{"formula": "trigonal W₃VMn₈", "sg": "P3m1, #156", "case": "biaxial ε_∥ = -1.2%, (0001) plane", "xc": "PET-MAD-S 1.6 (machine-learned potential)", "cell volume per atom [A^3/atom]": 11.8}
{"formula": "FeCuSi", "sg": "Cmcm", "xc": "SevenNet-l3i5 (machine-learned potential)", "cell volume per atom [A^3/atom]": 12.0}